[DFT-r2SCAN] amorphous In-Ga-Zn-O (In:Ga:Zn = 2:1:2), Zn atom (bonded to 4 O; 3.25 Å from the defect) at an O vacancy with one H 2.3 Å away (charge -1; as H on metal; the missing O was bonded to 2 In and 1 Zn; the metals nearest to the vacant site are In at 1.6 Å, In at 1.8 Å, Zn at 2.3 Å, Zn at 2.8 Å and Zn at 3.3 Å) (remark: not checked against measurements; a learned potential made the glass; metals trap two of the electrons, and in HSE06 such forms are almost never as stable as charge +1; without the cell's charged background, about 0.2 eV higher per unit of positive charge; with the core hole its sign may differ): initial-state Zn 1s binding-energy shift (relative to its element's mean in the defect-free film) = 0.29 eV, initial-state Zn 1s binding-energy shift (relative to the same atom without the defect) = 0.14 eV